| Formula | Symmetry | System | Method | Remark | Result |
|---|---|---|---|---|---|
| Nb3Ru4Cu | I4/mmm | (100) surface, 6.6 Å film | GGA-PBEsol | - | electronic density of states near the Fermi level (within about 0.2 eV) 1.007 states/eV per atom |
| NbWS4 | Cm, no. 8 | nanosheet, 2 layers | rev-vdW-DF2 | - | electronic density of states near the Fermi level (within about 0.2 eV) 0.485 states/eV per atom |
| NiCu4Al2 | Cm | (010) surface, 5.4 Å film | HSE | doubtful | electronic density of states near the Fermi level (within about 0.2 eV) 0.233 states/eV per atom |
| YHfPt4Ga2 | P-6m2, no. 187 | (11-20) slab, 6.4 Å film | GGA-PBEsol | - | electronic density of states near the Fermi level (within about 0.2 eV) 0.633 states/eV per atom |
| Au5Ag4Ge | P4/mmm, no. 123 | (101) slab, 5.7 Å film | GGA-PBEsol | - | electronic density of states near the Fermi level (within about 0.2 eV) 0.267 states/eV per atom |
| Ag2Cu3In | Cm, no. 8 | (010) slab, 7.6 Å film | GGA-PBEsol | doubtful | electronic density of states near the Fermi level (within about 0.2 eV) 0.381 states/eV per atom |
| ordered Ba0.75Ca0.25 | P4/mmm, no. 123 | (110) slab, 6.8 Å film | r²SCAN | - | electronic density of states near the Fermi level (within about 0.2 eV) 1.474 states/eV per atom |
| La2SbO2 | I4/mmm | (101) surface, 11.5 Å film | HSE12s+SOC | - | electronic density of states near the Fermi level (within about 0.2 eV) 0.085 states/eV per atom |
| Ta2Co | I4/mcm, no. 140 | (100) slab, 9.1 Å film | SG4 | - | electronic density of states near the Fermi level (within about 0.2 eV) 1.083 states/eV per atom |
| SnSi8C | R3m, no. 160 | - | DFT-LDA | doubtful | electronic density of states near the Fermi level (within about 0.2 eV) 0.110 states/eV per atom |
| Y4RhNi | C2/c, no. 15 | (001) slab, 10.1 Å film | SOGGA | - | electronic density of states near the Fermi level (within about 0.2 eV) 1.000 states/eV per atom |
| AgIn5 | - | (010)-oriented slab, about 13 Å thick, with Cd for the outermost In | r²SCAN | doubtful | electronic density of states near the Fermi level (within about 0.2 eV) 0.403 states/eV per atom |
| MgRuNiGa | F-43m, no. 216 | (110) slab, 4.2 Å film | GGA-PBEsol | - | electronic density of states near the Fermi level (within about 0.2 eV) 1.316 states/eV per atom |
| YSc2ZrSb2 | I4mm, no. 107 | (100) slab, 4.2 Å film | DFT-LDA | - | electronic density of states near the Fermi level (within about 0.2 eV) 1.841 states/eV per atom |
| TiIn | - | (001)-oriented slab, about 10 Å thick ({10-10} on the underlying hexagonal axes), with Ga for the outermost In | SOGGA | - | electronic density of states near the Fermi level (within about 0.2 eV) 1.194 states/eV per atom; near-EF spin polarization -16.18 %; maximum atom-resolved spin moment 0.751 μB |
| Rh2Sn3 | P63/mmc | (11-20) surface, 8.3 Å film | GGA-PBEsol | - | electronic density of states near the Fermi level (within about 0.2 eV) 0.597 states/eV per atom |
| Sc2Pd2Sn | P4/mbm | (100) surface, 3.7 Å film | r²SCAN | - | electronic density of states near the Fermi level (within about 0.2 eV) 0.436 states/eV per atom |
| Ti2TaMo6 | C2/m | - | optB88-vdW | - | electronic density of states near the Fermi level (within about 0.2 eV) 0.856 states/eV per atom |
| Ti4MnRh3 | P4/mmm, no. 123 | (110) slab, 6.3 Å film | HSE | - | electronic density of states near the Fermi level (within about 0.2 eV) 0.471 states/eV per atom |
| Cr2CoB2 | P4/mbm, no. 127 | (101) slab, 9.1 Å film | r²SCAN | - | electronic density of states near the Fermi level (within about 0.2 eV) 0.534 states/eV per atom; near-EF spin polarization 47.44 % |
| MoCoGe4 | Pmc2_1, no. 26 | (110) slab, 9.5 Å film | DFT-LDA | - | electronic density of states near the Fermi level (within about 0.2 eV) 0.517 states/eV per atom |
| IrB3 | P6_3/mmc, no. 194 | (11-20) slab, 7.3 Å film | r²SCAN | - | electronic density of states near the Fermi level (within about 0.2 eV) 0.400 states/eV per atom |
| ScAu2Zn2Ga | P-3m1, no. 164 | (11-20) slab, 4.5 Å film | r²SCAN | - | electronic density of states near the Fermi level (within about 0.2 eV) 0.419 states/eV per atom |
| Ca2YZn3 | - | (110)-oriented slab, about 8 Å thick, with Ba for the outermost Ca | rev-vdW-DF2 | doubtful | electronic density of states near the Fermi level (within about 0.2 eV) 0.824 states/eV per atom |
| ordered Hf0.75Ti0.25As | P3m1, no. 156 | (11-20) slab, 7.4 Å film | r²SCAN | - | electronic density of states near the Fermi level (within about 0.2 eV) 0.601 states/eV per atom |
| CoCu2 | P2/m, no. 10 | (001) slab, 6.2 Å film | GGA-PBEsol | - | electronic density of states near the Fermi level (within about 0.2 eV) 1.119 states/eV per atom; near-EF spin polarization -69.27 %; maximum atom-resolved spin moment 1.587 μB |
| Rh3Ga | Pmmn, no. 59 | - | GGA-PBEsol | - | electronic density of states near the Fermi level (within about 0.2 eV) 0.918 states/eV per atom; Hill-averaged shear modulus GH 76.49 GPa; isotropic Young's modulus in the Voigt–Reuss–Hill (VRH) scheme 208.0 GPa; Poisson's ratio from the Hill-averaged bulk and shear moduli 0.360; longitudinal wave velocity of the polycrystalline aggregate 5.497 km s⁻¹; polycrystalline shear wave velocity 2.573 km s⁻¹ |
| AuAl | Pnma | (010) surface, 8.8 Å film | MGGAC | doubtful | electronic density of states near the Fermi level (within about 0.2 eV) 0.251 states/eV per atom |
| TaMoS2Se2 | Pmc2_1, no. 26 | nanosheet, 1 layer | HSE06+D3(BJ) | - | electronic density of states near the Fermi level (within about 0.2 eV) 0.299 states/eV per atom |
| Hf2NiAsP | P6_3/mmc, no. 194 | (10-10) slab, 6.5 Å film | r²SCAN+rVV10 | - | electronic density of states near the Fermi level (within about 0.2 eV) 0.295 states/eV per atom |
| TaNb2Co9 | - | (0001)-oriented slab, about 12 Å thick (on the ordered crystal's own axes), with Ir for the outermost Co | r²SCAN | - | electronic density of states near the Fermi level (within about 0.2 eV) 0.926 states/eV per atom |
| Sr2Pd | I4/mcm, no. 140 | (100) slab, 14.9 Å film | r²SCAN+D3(BJ)-ATM | doubtful | electronic density of states near the Fermi level (within about 0.2 eV) 0.421 states/eV per atom |